Q: What does ωB97M-V//ωB97X-D3(BJ) give for the gas-phase dissociation HfCl(NMe2) → HfCl + NMe2 (remark: not checked against measurements; the spin-orbit correction may lower a closed shell slightly too much)?
A: The BDE at 0 K is 4.03 eV.

Q: What does r2SCAN+rVV10//rev-vdW-DF2 give for bond scission in adsorbed SiH₂SiH₂ to give 2 SiH₂* on Mo(111) (remark: the same calculation in rev-vdW-DF2 missed its lab check; the barrier may be too low, as DFT didn't follow the whole path; the saddle is mainly another motion than the bond's breaking)?
A: The activation energy from the adsorbed reactant is 0.75 eV.

Q: What does PBEsol ΔSCF on HSE06 geometries give for an added F atom (bonded to 1 Ga at 1.95 Å and 1 In at 2.14 Å with an angle of 144°; 3.5 Å into the amorphous InGaZnO4 from the interface) at an O vacancy with added 2 F (charge 0; 2.0 Å into the amorphous InGaZnO4 from the interface) in a stack of amorphous SiO2 on amorphous InGaZnO4 (model 2) (remark: atoms' shifts narrowly missed their lab check; one small model of the interface)?
A: The energy of the F 1s core level below the valence band maximum (VBM) of amorphous InGaZnO₄, calibrated to a single measured line is 682.72 eV.

Task: estimate the DFT-r2SCAN result for the polar Pca2₁ phase of HfO₂ with 12.5 cat.% Al and compensating vacancies on 3.12% of O sites ((111) film at -2% biaxial strain, one quasi-random Hf28Al4O62 cell) (remark: not checked against measurements; a more distorted form of the stress-free polar phase is lower).
Answer: lattice parameter a 5.228 angstrom, cell length b 4.947 angstrom and c lattice parameter 5.012 angstrom

Q: What does r2SCAN+rVV10 give for the reaction Si-N + H2 → Si-H + H-N of one molecule with one Si-N bond in hydrogenated amorphous silicon nitride (SiN:H) with 20% H (modelled as Si44N62H26) (at one 1.71 Å bond picked as typical, with the attacked Si bonded to 4 N, and the leaving N to 3 Si at angles of 111° and 131° to the bond, at the transition state) (remark: the glass is a bond-switching model; other bonds change too; the highest of 2 saddles; the attacked bond doesn't fully break)?
A: The Bader charge on the attacked Si atom is 3.07 e, the Bader charge on the leaving N atom is -2.14 e, the partial charge (Bader) on the attacking H of the molecule is -0.61 e and the net atomic charge of the transferred H from Bader analysis is 0.40 e.

Task: estimate the r2SCAN-D4/SMD//B3LYP-D4 result for Si–N bond cleavage in the silicon nitride cluster model Si(NH₂)₃-NHSiH₃ by two HF molecules in aqueous solution (3 further explicit waters, etchant at 1 mol/L, its parts already together, associative path) (remark: this method missed its lab check).
Answer: Int3 adduct free energy vs. free reactants (25 °C) -103.3 kJ/mol, relative Gibbs energy of intermediate 4 (adduct, 25 °C, separated reactants taken as zero) -69.2 kJ/mol, G(TS5) − G(separated reactants) for H transfer at 25 °C -67.1 kJ/mol, ΔG for forming the fifth intermediate, an adduct, from the separate reactants at 25 °C -66.3 kJ/mol, G_rel of the 6th TS (Si–N bond scission, T = 25 °C, zero at separated reactants) -57.2 kJ/mol and G(product complex) − G(separated reactants) at 25 °C -109.9 kJ/mol

Task: estimate the ωB97M(2)//PBE0-D3(BJ) result for the gas-phase reaction TiF4 + H2O → TiF3(OH) + HF (remark: not checked against measurements).
Answer: ΔrH(298 K) 39.9 kJ/mol

Q: What does DFT-r2SCAN give for an O atom (bonded to 1 In, 1 Ga and 1 Zn; 2.92 Å from the defect) at an O vacancy holding one H (charge -1; as H on metal; the missing O was bonded to 1 In, 1 Ga and 1 Zn; nearest metals Ga at 1.7 Å, Zn at 1.9 Å, Zn at 2.9 Å, In at 3.2 Å and In at 3.6 Å) in InGaZnO₄ (amorphous, low density, 5.24 g/cm³) (remark: not checked against measurements; a learned potential made the glass; it may ionize in a larger cell; metals trap two of the electrons, and in HSE06 such forms are almost never as stable as charge +1; without the cell's charged background, about 0.2 eV higher per unit of positive charge; with the core hole its sign may differ)?
A: The O 1s XPS binding energy shift (initial-state approximation) referenced to the mean of all O sites in the defect-free film is -0.34 eV and the initial-state ΔBE(O 1s) vs. the same atom without the defect is -0.17 eV.

Q: What does r2SCAN+rVV10//rev-vdW-DF2 give for the detachment of the N,N'-dimethylacetamidinate ligand from Al(Me-amd)I* to form AlI* + Me-amd* on NiAl(110) with a mixed Al–Ni top layer (Me-amd: N,N'-dimethylacetamidinate) (remark: this method puts whole depositions too far uphill)?
A: The reaction energy E_rxn, non-interacting separate adsorbates is 0.57 eV.

Task: estimate the HSE06 ΔSCF on r2SCAN+rVV10 geometries result for an Al atom (bonded to 3 C, and to Si of the surface) of intact adsorbed AlEt3 on bare Si(100) slab with p(2×2) dimer buckling (coverage 0.85 per nm²) (remark: its lab check passed, but had no case like this; its calibration, in a metal, may not carry over; at best metastable, as a reacted form is lower).
Answer: Al 2p3/2 XPS peak position on a binding-energy scale zeroed at the adsorbate-free surface's vacuum level and calibrated with one measured line 76.48 eV

Task: estimate the RPBE ΔSCF on r2SCAN+rVV10 geometries result for a Si atom (bonded to 3 H and N, and to Ru of the surface) of intact adsorbed SiH3(NiPr2) on 0.25 ML O(hcp)/Ru(0001)-(2×2) (coverage 0.99 per nm²) (remark: its lab check passed, but had no case like this; at best metastable, as a reacted form is lower).
Answer: Si 2p3/2 BE (vs. EF, one-point calibration to experiment) 100.55 eV

Q: What does r2SCAN+rVV10 give for the ligand transfer F* + SiCl4 → Cl* + SiFCl3, which hands Cl to a top La atom (originally bonded to 9 F) on LaF₃(0001) (1.33 nm² cell) (remark: other bonds change too)?
A: The Cl-La distance of the newly formed bond in the product is 2.92 angstrom.